Calculated properties

Cs3CeBi2S6 [C2/m]; r2SCAN+rVV10; formation energy -1.34 eV/atom
orthorhombic KNaPo [Pnma]; r2SCAN+rVV10; formation energy -1.06 eV/atom
monoclinic Bi2IrO6Sr [P2_1/c]; r2SCAN meta-GGA; formation energy -1.52 eV/atom
orthorhombic GeTi3 [Pmmn]; r2SCAN meta-GGA; formation energy -0.44 eV/atom
hexagonal Ge2Nb3SiTi3 [P-62m]; r2SCAN meta-GGA; formation energy -0.66 eV/atom
trigonal Br6MgNaU [P-31c]; r2SCAN+U; formation energy -1.75 eV/atom
monoclinic C10H10N4O [Cc]; r2SCAN+rVV10; formation energy 0.00 eV/atom
Sc2Ru3Si [P63/mmc]; r2SCAN meta-GGA; formation energy -0.62 eV/atom